Relaxed structures from a DFT study of SiBrCH3 adsorbed on Si-terminated ZrSi2(021) (axes c < a < b)

They can include metastable forms and reference structures, such as a clean host or a free molecule. Learned potentials proposed many of the starting structures, and made any amorphous part.

A slab (BrCH3Si37Zr18), relaxed in rev-vdW-DF2 with the first 30 atoms held:
60
Lattice="9.9472 0 0 -3.7619 9.2084 0 0 0 25" pbc="T T F"
Si 2.498 0.55 6
Si 4.559 3.619 6
Si 6.621 6.689 6
Si 7.399 1.712 6.352
Si -0.487 4.781 6.352
Si 1.575 7.851 6.352
Zr 9.669 0.187 7.045
Zr 1.783 3.256 7.045
Zr 3.845 6.326 7.045
Zr 4.782 1.242 7.301
Zr 6.844 4.311 7.301
Zr -1.041 7.381 7.301
Si -0.833 2.787 7.994
Si 1.229 5.856 7.994
Si 3.291 8.926 7.994
Si 2.007 0.879 8.345
Si 4.068 3.949 8.345
Si 6.13 7.018 8.345
Si 5.917 2.707 9.291
Si -1.969 5.777 9.291
Si 0.093 8.846 9.291
Si 8.756 0.8 9.642
Si 0.871 3.869 9.642
Si 2.932 6.939 9.642
Zr 3.141 2.345 10.335
Zr 5.202 5.414 10.335
Zr -2.683 8.484 10.335
Zr 6.14 0.33 10.591
Zr 8.202 3.4 10.591
Zr 0.316 6.469 10.591
Si 0.511 1.897 11.264
Si 2.578 4.956 11.277
Si 4.645 8.013 11.299
Si 3.344 0.006 11.642
Si 5.401 3.062 11.67
Si 7.439 6.112 11.676
Si 7.228 1.818 12.573
Si 1.4 7.98 12.584
Si -0.692 4.915 12.65
Si 2.212 2.932 12.945
Si 4.32 5.969 13.032
Si -3.54 9.105 12.977
Zr 4.537 1.404 13.637
Zr -1.253 7.564 13.586
Zr 6.585 4.416 13.695
Zr 1.672 5.571 13.835
Zr -0.409 2.49 13.877
Zr 3.709 8.636 13.859
Si 1.819 1.026 14.518
Si 3.786 3.99 14.509
Si 5.957 7.249 14.468
Si 7.021 1.926 14.906
Si 1.191 8.102 14.925
Si -0.774 5.06 15.035
Si -2.42 6.477 16.044
Br 6.078 4.713 16.729
H -1.359 8.153 17.517
C -2.024 7.296 17.692
H -2.955 7.646 18.161
H -1.53 6.577 18.363

A slab (BrCH3Si37Zr18), relaxed in rev-vdW-DF2 with the first 30 atoms held:
60
Lattice="9.9472 0 0 -3.7619 9.2084 0 0 0 25" pbc="T T F"
Si 2.498 0.55 6
Si 4.559 3.619 6
Si 6.621 6.689 6
Si 7.399 1.712 6.352
Si -0.487 4.781 6.352
Si 1.575 7.851 6.352
Zr 9.669 0.187 7.045
Zr 1.783 3.256 7.045
Zr 3.845 6.326 7.045
Zr 4.782 1.242 7.301
Zr 6.844 4.311 7.301
Zr -1.041 7.381 7.301
Si -0.833 2.787 7.994
Si 1.229 5.856 7.994
Si 3.291 8.926 7.994
Si 2.007 0.879 8.345
Si 4.068 3.949 8.345
Si 6.13 7.018 8.345
Si 5.917 2.707 9.291
Si -1.969 5.777 9.291
Si 0.093 8.846 9.291
Si 8.756 0.8 9.642
Si 0.871 3.869 9.642
Si 2.932 6.939 9.642
Zr 3.141 2.345 10.335
Zr 5.202 5.414 10.335
Zr -2.683 8.484 10.335
Zr 6.14 0.33 10.591
Zr 8.202 3.4 10.591
Zr 0.316 6.469 10.591
Si 0.51 1.882 11.278
Si 2.571 4.955 11.293
Si 4.636 8.024 11.278
Si 5.4 3.054 11.667
Si -2.474 6.114 11.654
Si -0.411 9.186 11.654
Si 7.232 1.824 12.568
Si -0.659 4.887 12.585
Si 1.412 7.97 12.585
Si -3.57 9.079 12.925
Si 2.262 2.978 13.015
Si 4.284 5.988 13.015
Zr -1.237 7.512 13.625
Zr 4.551 1.396 13.657
Zr 6.614 4.468 13.657
Zr -0.412 2.482 13.824
Zr 3.731 8.651 13.824
Zr 1.656 5.569 13.884
Si 1.814 0.915 14.491
Si 6.025 7.183 14.491
Si 3.874 4.079 14.566
Si 7.028 1.961 14.897
Si -0.865 5.007 14.927
Si 1.223 8.116 14.927
Si -3.015 8.706 16.123
H 8.789 0.778 17.103
Br -1.377 7.605 17.335
C 9.635 0.209 17.51
H 0.307 0.872 18.133
H 5.494 8.594 18.133

A slab (BrCH3Si37Zr18), relaxed in rev-vdW-DF2 with the first 30 atoms held:
60
Lattice="9.9472 0 0 -3.7619 9.2084 0 0 0 25" pbc="T T F"
Si 2.498 0.55 6
Si 4.559 3.619 6
Si 6.621 6.689 6
Si 7.399 1.712 6.352
Si -0.487 4.781 6.352
Si 1.575 7.851 6.352
Zr 9.669 0.187 7.045
Zr 1.783 3.256 7.045
Zr 3.845 6.326 7.045
Zr 4.782 1.242 7.301
Zr 6.844 4.311 7.301
Zr -1.041 7.381 7.301
Si -0.833 2.787 7.994
Si 1.229 5.856 7.994
Si 3.291 8.926 7.994
Si 2.007 0.879 8.345
Si 4.068 3.949 8.345
Si 6.13 7.018 8.345
Si 5.917 2.707 9.291
Si -1.969 5.777 9.291
Si 0.093 8.846 9.291
Si 8.756 0.8 9.642
Si 0.871 3.869 9.642
Si 2.932 6.939 9.642
Zr 3.141 2.345 10.335
Zr 5.202 5.414 10.335
Zr -2.683 8.484 10.335
Zr 6.14 0.33 10.591
Zr 8.202 3.4 10.591
Zr 0.316 6.469 10.591
Si 0.51 1.883 11.286
Si 2.572 4.954 11.299
Si 4.635 8.024 11.286
Si -2.474 6.102 11.645
Si -0.399 9.191 11.645
Si 5.399 3.055 11.665
Si 7.231 1.825 12.565
Si -0.652 4.878 12.587
Si 1.423 7.967 12.587
Si -3.566 9.077 12.93
Si 2.261 2.97 13.027
Si 4.291 5.992 13.027
Zr -1.226 7.505 13.575
Zr 4.554 1.398 13.653
Zr 6.613 4.463 13.653
Zr -0.413 2.479 13.843
Zr 3.734 8.653 13.842
Zr 1.66 5.567 13.886
Si 1.819 0.881 14.505
Si 6.057 7.192 14.505
Si 3.874 4.08 14.57
Si 7.022 1.965 14.889
Si -0.875 5.018 14.924
Si 1.21 8.121 14.923
Si -2.98 8.684 16.172
H -1.029 7.369 17.021
Br 9.168 0.529 17.498
C -1.856 7.928 17.482
H -2.438 7.245 18.119
H -1.439 8.725 18.117

A slab (BrCH3Si37Zr18), relaxed in rev-vdW-DF2 with the first 30 atoms held:
60
Lattice="9.9472 0 0 -3.7619 9.2084 0 0 0 25" pbc="T T F"
Si 2.498 0.55 6
Si 4.559 3.619 6
Si 6.621 6.689 6
Si 7.399 1.712 6.352
Si -0.487 4.781 6.352
Si 1.575 7.851 6.352
Zr 9.669 0.187 7.045
Zr 1.783 3.256 7.045
Zr 3.845 6.326 7.045
Zr 4.782 1.242 7.301
Zr 6.844 4.311 7.301
Zr -1.041 7.381 7.301
Si -0.833 2.787 7.994
Si 1.229 5.856 7.994
Si 3.291 8.926 7.994
Si 2.007 0.879 8.345
Si 4.068 3.949 8.345
Si 6.13 7.018 8.345
Si 5.917 2.707 9.291
Si -1.969 5.777 9.291
Si 0.093 8.846 9.291
Si 8.756 0.8 9.642
Si 0.871 3.869 9.642
Si 2.932 6.939 9.642
Zr 3.141 2.345 10.335
Zr 5.202 5.414 10.335
Zr -2.683 8.484 10.335
Zr 6.14 0.33 10.591
Zr 8.202 3.4 10.591
Zr 0.316 6.469 10.591
Si 4.641 8.024 11.248
Si 0.513 1.88 11.266
Si 2.566 4.951 11.295
Si 5.404 3.058 11.656
Si -2.479 6.119 11.653
Si -0.416 9.176 11.667
Si 7.224 1.841 12.589
Si -0.644 4.895 12.591
Si 1.423 7.947 12.655
Si 2.21 2.911 12.995
Si 4.309 6.052 12.971
Si -3.549 9.087 13.003
Zr 4.557 1.408 13.62
Zr 6.631 4.47 13.644
Zr -1.303 7.508 13.64
Zr 3.768 8.649 13.818
Zr -0.403 2.49 13.851
Zr 1.684 5.538 13.908
Si 3.971 4.01 14.296
Si 5.958 7.137 14.485
Si 1.803 1.008 14.553
Si 7.038 1.946 14.936
Si -0.866 5.013 14.93
Si 0.959 8.239 15.018
Si 2.924 7.793 16.223
Br 2.536 5.499 16.75
H 6.686 0.426 17.865
C 2.988 8.54 17.954
H 3.953 8.284 18.417
H 2.173 8.173 18.591

A slab (BrCH3Si37Zr18), relaxed in rev-vdW-DF2 with the first 30 atoms held:
60
Lattice="9.9472 0 0 -3.7619 9.2084 0 0 0 25" pbc="T T F"
Si 2.498 0.55 6
Si 4.559 3.619 6
Si 6.621 6.689 6
Si 7.399 1.712 6.352
Si -0.487 4.781 6.352
Si 1.575 7.851 6.352
Zr 9.669 0.187 7.045
Zr 1.783 3.256 7.045
Zr 3.845 6.326 7.045
Zr 4.782 1.242 7.301
Zr 6.844 4.311 7.301
Zr -1.041 7.381 7.301
Si -0.833 2.787 7.994
Si 1.229 5.856 7.994
Si 3.291 8.926 7.994
Si 2.007 0.879 8.345
Si 4.068 3.949 8.345
Si 6.13 7.018 8.345
Si 5.917 2.707 9.291
Si -1.969 5.777 9.291
Si 0.093 8.846 9.291
Si 8.756 0.8 9.642
Si 0.871 3.869 9.642
Si 2.932 6.939 9.642
Zr 3.141 2.345 10.335
Zr 5.202 5.414 10.335
Zr -2.683 8.484 10.335
Zr 6.14 0.33 10.591
Zr 8.202 3.4 10.591
Zr 0.316 6.469 10.591
Si 0.511 1.882 11.281
Si 2.575 4.954 11.261
Si 4.637 8.024 11.273
Si 5.418 3.045 11.657
Si -2.491 6.126 11.659
Si -0.428 9.195 11.66
Si 7.239 1.823 12.597
Si -0.677 4.895 12.594
Si 1.4 7.98 12.591
Si 2.272 2.946 13.034
Si 4.321 5.992 13.035
Si -3.573 9.072 12.973
Zr 4.574 1.37 13.642
Zr 6.645 4.458 13.649
Zr -1.265 7.532 13.639
Zr 1.638 5.579 13.834
Zr -0.379 2.488 13.879
Zr 3.736 8.622 13.861
Si 1.812 0.96 14.495
Si 3.979 4.012 14.508
Si 5.964 7.171 14.52
Si 7.028 1.959 14.932
Si -0.856 5.045 14.935
Si 1.197 8.093 14.934
Si 2.661 4.918 16.295
H 4.235 6.68 17.061
Br 1.76 3.193 17.494
C 3.647 5.897 17.564
H 4.323 5.241 18.13
H 2.949 6.375 18.268
